DFT results

With BLYP, we obtain for a thin (10-10)-oriented layer of BN (roughly 9 Å in thickness, outermost B sites occupied by In) an electron affinity χ of 4.1 eV.

With r2SCAN meta-GGA, we obtain for the (100) face of TaTiGe2Si2 [C2] (8.5-Å-thick slab) a N(E) within ~0.2 eV of EF of 0.577 states/eV per atom.

Calculations on the Al(Si) defect (site 5 of 7) in Pt5Co3GeSi7 [Pm] (14.3% Al doping) with DFT-LDA yield a N(E) within ~0.4 eV of EF of 0.262 states/eV per atom.

Calculations on the (100) surface of MoGeSi [I4mm] (4.9 Å film) with DFT (PBE) yield a surface energy of 2.1 J m⁻².

Calculations on Hf2ZrSr3O9 [Cmmm] with mBJ yield a calculated band gap of 4.8 eV.

Calculations on the (001) face of SnGeO4 [P2/c] (5.1-Å-thick slab) with PBE+D3(BJ) yield a valence band maximum below the vacuum level of 8.5 eV.

With DFT (PBEsol), we obtain for the (11-20) face of BiSrSbO6 [P312] (8.2-Å-thick slab) a valence band maximum below the vacuum level of 6.9 eV.

With DFT (PBEsol), we obtain for V2TiC3 [Immm] a mean nearest-neighbour (NN) distance of vanadium for a coordination number of 6 of 2.079 angstrom.

Calculations on a neutral Pt vacancy (site 1 of 3) in SnPt3S2Se6 [P3m1] (36-atom cell) with r²SCAN+D3(BJ) yield a mean outward displacement of first-shell atoms from the defect site of 0.146 angstrom and a maximum host-atom displacement of 0.353 angstrom.

With BLYP, we obtain for the (11-20) surface of Na3ClI2 [P-3m1] (6.6 Å film) an electron affinity χ of 1.9 eV.

Calculations on Cd3Ir3ThLa2 [Amm2] with r2SCAN meta-GGA yield a density of 11.49 g cm⁻³, a ⟨dNN⟩ of 2.891 angstrom, a unit cell dimension a of 4.080 angstrom, a lattice parameter b of 13.05 angstrom, a c-axis length of 7.725 angstrom and a mean nearest-neighbour (NN) distance of thorium for a coordination number of 11 of 3.220 angstrom.

With DFT (PBEsol), we obtain for the Zn(Mn) defect in MnMg [Pm-3m] (1 in every 16 substituted) a N(E) within ~0.4 eV of EF of 0.857 states/eV per atom, a spin polarization around the Fermi energy of -5.31 %, a M_tot per cell of 4.633 μB and a largest atomic spin magnetic moment of 3.457 μB.

Calculations on NbSnS4 [P2/m] with DFT (PBEsol) yield a calculated band gap of 0.0 eV.

With r2SCAN meta-GGA, we obtain for the (10-10) face of w-AlN (10.8-Å-thick slab) a surface energy of 2.4 J m⁻².

Calculations on Zn2SeTe [R3m] with DFT (PBE) yield a unit cell dimension a of 4.220 angstrom, a c-axis length of 20.65 angstrom, a density of 5.277 g cm⁻³, a ⟨dNN⟩ of 2.534 angstrom and a shortest interatomic distance of 2.480 angstrom.

With PET-OMat-S (machine-learned potential), we obtain for SnSi2 [I4/mmm] a formation enthalpy of 0.4 eV per atom.

With DFT (PBEsol), we obtain for B1 ZrC a N(E) within ~0.4 eV of EF of 0.159 states/eV per atom, a modulus of rigidity (Hill average) of 170.5 GPa, an E_VRH of 412.6 GPa, an elastic stiffness constant C11 of 497.1 GPa, an elastic stiffness constant C12 of 106.9 GPa and an elastic stiffness constant C44 of 155.9 GPa. In experiments on it, the shear modulus is 172 GPa (single crystal, 298 K, carbon-deficient, C/Zr 0.94-0.89), the Young's modulus is 402 GPa (before irradiation), the C11 is 472 GPa (rock salt, single crystal), the C12 is 100 GPa (rock salt (B1)) and the C44 is 159.3 GPa (rock salt, single crystal).

With PBE0@PBE, we obtain for Ga2SeS [R3m] a calculated band gap of 2.4 eV.

Calculations on Sn2GeSi [P3m1] with PET-OMat-S (machine-learned potential) yield an incompressibility of 47 GPa.

With LAK, we obtain for the Li(Cu) defect (7-fold site) in Cu3Se2 [Cm] (1 in every 18 substituted) (remark: doubtful: it includes the strain energy of another functional's geometry) a substitution energy of -1.6 eV.

Calculations on the (11-20) face of InBP2 [P3m1] (3.6-Å-thick slab) with DFT-LDA (remark: doubtful: it includes the strain energy of another functional's geometry) yield a surface energy of 0.3 J m⁻².

With DFT-LDA, we obtain for a neutral Ta vacancy in Li2TaNbO6 [R3] (40-atom cell) a M_tot per cell of 4.999 μB and a largest atomic spin magnetic moment of 0.807 μB.

Calculations on the Ga(Cd) defect (site 2 of 2) in MnCd3S4 [I-42m] (1 in every 12 substituted) with DFT (PBE) (remark: doubtful: the moment doesn't fit the electron count, so bands are partly filled on this k-mesh) yield a calculated largest spacing between adjacent energy levels near the Fermi level of 0.436 eV and a calculated E_LUMO − E_HOMO of 0.000 eV.

With rev-vdW-DF2, we obtain for the Mo(Se)^{0} defect (site 2 of 3) in MoNbSe3Te [P3m1] (biaxial ε∥ = +0.8%, (0001) plane in the ordered lattice's basis, cell size 24 atoms, μi at pure-element values) a defect formation energy of 3.6 eV.

With SevenNet-l3i5 (machine-learned potential), we obtain for a neutral Cu interstitial in Ge2BiSb3Te8 [P1] (28-atom cell, from the pure elements) a defect formation energy of 0.0 eV.

Calculations on AlInN2 [P3m1] with DFT (PBE) yield a formation enthalpy of -0.5 eV per atom.

Calculations on N substituting for O (next to 1 Hf and 2 Ti) in HfGeZrTiO8 [Pm] (12.5% N) with PBEsol+U yield a M_tot per cell of 1 μB and a largest atomic spin magnetic moment of 0.780 μB.

Calculations on the (010) face of Cd4BeSe2Te3 [Cm] (8.6-Å-thick slab) with r2SCAN meta-GGA yield an electron affinity χ of 3.8 eV.

Calculations on the (001) surface of Ta2NbSi6 [C222] (6.6 Å film) with SevenNet-l3i5 (machine-learned potential) yield a surface energy of 1.7 J m⁻².

Calculations on As substituting for Fe in Co3NiFe8 [Pm-3m] (1 in 16) with DFT (PBE) yield a N(E) within ~0.4 eV of EF of 0.799 states/eV per atom, a spin polarization around the Fermi energy of -52.11 %, a M_tot per cell of 51.73 μB and a largest atomic spin magnetic moment of 2.824 μB.

With DFT (PBEsol), we obtain for a thin (110)-oriented layer of GaAs (around 8 Å in thickness) a unit cell dimension a of 4.023 angstrom, a lattice parameter b of 5.690 angstrom, a ⟨dNN⟩ of 2.438 angstrom and a thickness excluding van der Waals radii of 6.490 angstrom.

With MACE-MPA-0 (machine-learned potential), we obtain for the (100) face of Au [I4/mmm] (15.2-Å-thick slab) a surface energy of 1.0 J m⁻². In the lab, Au (Fm-3m) shows a mean surface energy of 1.39 J/m² (polycrystal).